formula  system  method  remark  result
amorphous InGaZnO₄  In atom (bonded to 6 O; 3.16 Å from the defect) at interstitial H (charge +1; as a hydroxyl; nearest metals In at 2.5 Å, Ga at 2.5 Å, Zn at 2.5 Å, In at 2.5 Å and In at 3.0 Å)  LAK on r2SCAN geometries  such values missed their lab check, which had only other elements; a learned potential made the glass  quadrupole coupling C_Q of ¹¹⁵In -98 MHz
In-Ga-Zn oxide (amorphous, 4:1:1 metal atomic ratio)  In atom (bonded to 5 O at 2.03 to 2.41 Å), quenched structure 3, no defects  r2SCAN with semicore states  such values missed their lab check, which had only other elements; a learned potential made the glass  quadrupole coupling C_Q of ¹¹⁵In -345 MHz
amorphous In2O3  In atom (bonded to 5 O at 2.09 to 2.15 Å), defect-free, quenched sample 2  HSE06 on r2SCAN geometries  such values missed their lab check, which had only other elements; a learned potential made the glass  quadrupole coupling C_Q of ¹¹⁵In 271 MHz
a-In-Ga-O (cation ratio In:Ga = 3:1)  In atom (bonded to 6 O at 2.13 to 2.26 Å), quenched structure 2, no defects  LAK on r2SCAN geometries  such values missed their lab check, which had only other elements; a learned potential made the glass  quadrupole coupling C_Q of ¹¹⁵In -174 MHz
In-Ga-Zn oxide (amorphous, 2:1:1 metal atomic ratio)  In atom (bonded to 5 O at 2.05 to 2.18 Å), quenched structure 3, no defects  r2SCAN with semicore states  such values missed their lab check, which had only other elements; a learned potential made the glass  quadrupole coupling C_Q of ¹¹⁵In -261 MHz
a-In-Zn-O (cation ratio In:Zn = 2:1)  In atom (with a share of the trapped electrons; neighbours O at 2.08, 2.09, 2.24 and 2.29 Å; nearest metal Zn at 2.58 Å; 1.68 Å from the defect) at an O vacancy (charge 0; the missing O was bonded to 3 In and 1 Zn; nearest metals In at 1.7 Å, Zn at 1.8 Å, In at 2.2 Å, In at 3.0 Å and In at 3.3 Å)  HSE06 on r2SCAN geometries  such values missed their lab check, which had only other elements; a learned potential made the glass; it may ionize in a larger cell  quadrupole coupling C_Q of ¹¹⁵In 222 MHz; field-gradient asymmetry η 0.14
amorphous In-Ga-Zn oxide (In:Ga:Zn = 10:1:1)  In atom (bonded to 5 O; 3.51 Å from the defect) at interstitial H (charge -1; as H on metal; nearest metals In at 2.0 Å, In at 2.0 Å, In at 2.5 Å, In at 3.0 Å and Zn at 3.1 Å)  LAK on r2SCAN geometries  such values missed their lab check, which had only other elements; a learned potential made the glass; usually not the lowest form at this charge  quadrupole coupling C_Q of ¹¹⁵In 79 MHz
In-Ga-Zn oxide (amorphous, 5:1:3 metal atomic ratio)  In atom (bonded to 5 O at 2.08 to 2.13 Å), quenched structure 4, no defects  DFT (r2SCAN)  such values missed their lab check, which had only other elements; a learned potential made the glass  quadrupole coupling C_Q of ¹¹⁵In 174 MHz; field-gradient asymmetry η 0.83
a-In-Ga-O (cation ratio In:Ga = 1:1)  In atom (bonded to 5 O; 3.58 Å from the defect) at interstitial H (charge -1; as a hydroxyl; nearest metals Ga at 2.4 Å, In at 2.6 Å, In at 2.7 Å, Ga at 2.8 Å and Ga at 2.9 Å)  DFT (r2SCAN)  such values missed their lab check, which had only other elements; a learned potential made the glass; the structure isn't a minimum in HSE06; metals trap two of the electrons, and in HSE06 such forms are almost never as stable as charge +1; includes a lasting rearrangement of the glass  quadrupole coupling C_Q of ¹¹⁵In 240 MHz; field-gradient asymmetry η 0.36
amorphous In-Ga-Zn oxide (In:Ga:Zn = 2:3:1)  In atom (bonded to 5 O at 2.09 to 2.23 Å), defect-free, quenched sample 1  LAK on r2SCAN geometries  such values missed their lab check, which had only other elements; a learned potential made the glass  quadrupole coupling C_Q of ¹¹⁵In -185 MHz
a-In-Zn-O (cation ratio In:Zn = 1:1)  In atom (bonded to 6 O; to 5 O without the defect; 2.91 Å from the defect) at interstitial H (charge +1; as a hydroxyl; nearest metals In at 2.5 Å, In at 2.6 Å, In at 2.9 Å, In at 3.2 Å and Zn at 3.2 Å)  HSE06 on r2SCAN geometries  such values missed their lab check, which had only other elements; a learned potential made the glass; includes a lasting rearrangement of the glass  quadrupole coupling C_Q of ¹¹⁵In -252 MHz
In-Ga-Zn oxide (amorphous, 4:2:3 metal atomic ratio)  In atom (bonded to 5 O at 2.07 to 2.17 Å), quenched structure 3, no defects  r2SCAN with semicore states  such values missed their lab check, which had only other elements; a learned potential made the glass  quadrupole coupling C_Q of ¹¹⁵In -281 MHz
In-Ga-Zn oxide (amorphous, 3:1:1 metal atomic ratio)  In atom (bonded to 6 O at 2.11 to 2.47 Å), quenched structure 3, no defects  HSE06 on r2SCAN geometries  such values missed their lab check, which had only other elements; a learned potential made the glass  quadrupole coupling C_Q of ¹¹⁵In 340 MHz
In-Ga-Zn oxide (amorphous, 1:1:4 metal atomic ratio)  In atom (bonded to 6 O; 3.50 Å from the defect) at an O vacancy (charge +2; the missing O was bonded to 1 In, 1 Ga and 1 Zn; nearest metals In at 2.3 Å, Zn at 2.5 Å, Ga at 2.7 Å, In at 3.4 Å and In at 3.5 Å)  HSE06 on r2SCAN geometries  such values missed their lab check, which had only other elements; a learned potential made the glass  quadrupole coupling C_Q of ¹¹⁵In 112 MHz
In-Ga-Zn oxide (amorphous, 2:2:1 metal atomic ratio)  In atom (bonded to 5 O at 2.04 to 2.43 Å), quenched structure 5, no defects  LAK on r2SCAN geometries  such values missed their lab check, which had only other elements; a learned potential made the glass; the sign means little, as η is near 1  quadrupole coupling C_Q of ¹¹⁵In 229 MHz